Calculated properties

Crystal	Symmetry	Case	Theory	Remark	Result
α-quartz SiO2(10-10) with 7.6 vicinal silanols per nm², after replacing 2.3 OH per nm² by F	-	1.31 nm² cell	r²SCAN+rVV10	-	mean Bader charge before the modification (surface Si bonded to 1 F of the added atoms) 3.35 e; mean Bader charge after the modification (surface Si bonded to 1 F of the added atoms) 3.37 e; mean length of the intact back bonds to O before the modification (surface Si bonded to 1 F of the added atoms) 1.617 Å; mean length of the intact back bonds to O after the modification (surface Si bonded to 1 F of the added atoms) 1.608 Å
amorphous In-Zn oxide (In:Zn = 5:1)	-	Zn atom (bonded to 4 O; 3.92 Å from the defect) at an O vacancy holding one H (charge -1; as H on metal; the missing O was bonded to 4 In; nearest metals In at 1.7 Å, In at 2.4 Å, In at 2.4 Å, In at 2.8 Å and Zn at 3.4 Å)	HSE06 on r²SCAN geometries	such values missed their lab check; a learned potential made the glass; metals trap two of the electrons, and in HSE06 such forms are almost never as stable as charge +1	quadrupole coupling C_Q of ⁶⁷Zn -22.5 MHz
α-Al2O3	R-3c	Zr on Al's site, net spin 0 μB at charge +1 and 1 μB at charge 0	hybrid DFT (HSE06)	such energies were too low in their lab check	vertical emission energy if radiative (electron capture at charge +1) 0.80 eV; vertical photoionization energy (electron release from charge 0) 3.14 eV; vertical emission energy if radiative (hole capture at charge 0) 4.97 eV; vertical photoionization energy (hole release from charge +1) 7.32 eV
the reaction Mo((CH3)3CN)2Cl2* → Mo((CH3)3CN)2Cl* + Cl* on Mo(110) precovered with 14.3 Zn per nm²	-	1.75 nm² cell	RPBE//rev-vdW-DF2	the clean surface's value is doubtful; the top lies below the separated reactants or products	energy of the transition state less that on the clean surface, both relative to the gas 2.58 eV
MgO	-	rhenium-on-magnesium substitution, charge -1, no free-carrier scattering, 1e20 defects/cm³	PBEsol (partly with r²SCAN force constants) + T-matrix and Boltzmann transport	the same calculation in r2SCAN missed its lab check on dopants that give free carriers; the defect's scattering is probably a little low	reduction of the lattice thermal conductivity at 300 K 40 %; added thermal resistivity at 300 K 12 m K/kW
Si3H8 adsorbed on Ni/Si-terminated NiSi(111) precovered with 0.6 iPr-dad per nm²	-	1.54 nm² cell, iPr-dad: 1,4-diisopropyl-1,4-diazabutadiene	rev-vdW-DF2	this method missed its lab check on clean surfaces; an adsorbed state may be short-lived	adsorption energy (negative if bound) -0.65 eV
amorphous GaZnO_x (Ga/Zn = 2/1)	-	Ga atom (neighbours O at 1.87, 1.91 and 1.94 Å; nearest metal Zn at 2.85 Å; 3.33 Å from the defect) with the most spin in its sphere at an O vacancy holding one H (charge 0; as H on metal; the missing O was bonded to 2 Ga and 2 Zn; nearest metals Zn at 1.9 Å, Ga at 2.0 Å, Zn at 2.4 Å, Ga at 2.4 Å and Zn at 3.4 Å)	DFT (r2SCAN)	a learned potential made the glass; it may ionize in a larger cell; this form is never the stable one in HSE06	net s spin on the atom (in its PAW sphere) 0.141 electrons; net p spin on the atom (in its PAW sphere) 0.076 electrons; net d spin on the atom (in its PAW sphere) 0.010 electrons
CH3CH* dissociation into CH3* and CH* on the Hf/N-terminated HfN(100) surface	-	-	harmonic transition-state theory on r²SCAN+rVV10//rev-vdW-DF2	the same calculation in rev-vdW-DF2 missed its lab check on barriers	log10 of the forward rate constant in s⁻¹ (200 °C) -7.9; log10 of the forward rate constant in s⁻¹ (300 °C) -4.3; log10 of the forward rate constant in s⁻¹ (400 °C) -1.7; log10 of the backward rate constant in s⁻¹ (300 °C, per site at unit coverages) -4.5
3C-SiC	F-43m	ruthenium-on-silicon substitution, net spin 1 μB at charge +1 and 0 μB at charge 0	HISS	this method missed its lab check	transition level above valence band (+1/0) 0.98 eV; transition level below conduction band (+1/0) 1.77 eV
tetragonal TiAl3	I4/mmm	bromine hopping between interstitial positions, at rest Br takes a site of Al and pushes that atom out, at the highest saddle for diffusion in three dimensions, Br next to 4 Al and 2 Ti, host Al displaced off the lattice sites	DFT (r2SCAN)	-	Bader charge of Br -1.35 e; Bader volume of Br 21.6 Å³
hydroxylated TiO2 (anatase) (001), 4.7 terminal OH/nm^2	-	reaction OH* + AcOH → OAc* + H2O (surface group's replacement), 1.28 nm² cell	rev-vdW-DF2//r²SCAN+rVV10	not checked against measurements; a higher saddle may lie on the way; the saddle covers only a later part of the step	activation barrier (from the adsorbed state) 0.42 eV; transition-state energy (relative to the separated reactants) -0.46 eV; overall barrier (largest rise from any state to a later one, desorption included) 0.92 eV
gaseous ScCl2(OtBu)	-	name: (tert-butoxo)dichloroscandium	binary-encounter-Bethe (BEB) theory on G0W0 levels//ωB97X-D3(BJ)	not checked against measurements	peak total electron-impact ionization cross section 23.4 Å²; electron energy at the peak of the ionization cross section 74 eV